First-principles data

the reaction Co(CH3C(O)CC(CH3)O)(acac)2* → Co(acac)2* + CH3C(O)CC(CH3)O* on Co/Si-terminated CoSi2(110) (acac: acetylacetonate) was studied in rev-vdW-DF2 (remark: the barrier may be too low, as DFT didn't follow the whole path; the saddle is mainly another motion than the bond's breaking), where its dTS(Co-O), breaking bond equals 2.95 angstrom, its abs(ν_imag) at the TS, rigid slab equals 81 1/cm, its Bader charge on the adsorbate in the transition state (net) equals -3.58 e and its change in forward activation energy on including zero-point energy equals 0.00 eV.